Calculated properties

Compound & Case & Functional & Remark & Result \\
\hline
zinc-blende aluminium phosphide & In on the Al site (In(Al)), neutral point defects, number density 1·10²⁰ cm⁻³ & r²SCAN + T-matrix and Boltzmann transport & this method missed its lab check & mean phonon-defect scattering rate from the force-constant change alone (1 THz) 0.0059 ns⁻¹; mean phonon-defect scattering rate from the force-constant change alone (1.5 THz) 0.039 ns⁻¹; mean phonon-defect scattering rate from the force-constant change alone (2 THz) 0.19 ns⁻¹; mean phonon-defect scattering rate from the force-constant change alone (3 THz) 4.0 ns⁻¹; mean phonon-defect scattering rate from the force-constant change alone (4 THz) 30 ns⁻¹; mean phonon-defect scattering rate from the force-constant change alone (6 THz) 15 ns⁻¹ \\
amorphous Al₂O₃ surface bearing 7.2 OH groups per nm² & reaction Mo(cht)(CO)3 → Mo(cht)(CO)2* + CO (Mo(cht)(CO)3 = tricarbonyl(cycloheptatriene)molybdenum) at a full inhibitor layer of bis(dimethylamino)dimethylsilane (bound by SiMe2(NMe2)2 + H* → SiC4H12N* + C2H7N; 1.8 per nm²), less one molecule per cell,, simulation cell cross-section 1.11 nm² & rev-vdW-DF2//r²SCAN+rVV10 & not checked against measurements; one patch of a glass that a learned potential made; the slab has a lower form & transition-state energy (relative to the separated reactants) 0.55 eV; activation barrier (from the adsorbed state) 1.42 eV; shift of the transition-state energy by the inhibitor (inhibited less uninhibited surface, each at its best site) 0.12 eV; reaction energy (from the separated reactants to the adsorbed products) 0.19 eV; reaction energy (from the separated reactants to the separated products) 0.02 eV \\
hydroxylated monoclinic HfO2(-111), with 2.3 terminal OH and 2.3 bridging OH per nm² & C atom (in C8H13HfO; bonded to 3 H and Hf, and to Hf of the surface) of the adsorbed product of the step O-H* + Hf(MeCp)2Me(OMe) → O-Hf(MeCp)Me(OMe)* + MeCpH, coverage 0.76 per nm² & r²SCAN ΔSCF on r²SCAN+rVV10 geometries & not checked against measurements; the product may have lower forms & core-level C 1s binding-energy shift (relative to C bonded to 3 H and Hf in gaseous Hf(MeCp)2Me(OMe)) 0.18 eV; initial-state part of the C 1s shift (relative to C bonded to 3 H and Hf in gaseous Hf(MeCp)2Me(OMe)) 1.25 eV; final-state (screening) part of the C 1s shift (relative to C bonded to 3 H and Hf in gaseous Hf(MeCp)2Me(OMe)) -1.07 eV \\
clean (100)-oriented TiN surface & N atom (bonded to 2 H, and to Ti of the surface) of intact adsorbed NH2, 0.86 nm⁻² coverage & r²SCAN on r²SCAN+rVV10 geometries & - & Bader charge of N (ground state) -1.33 e \\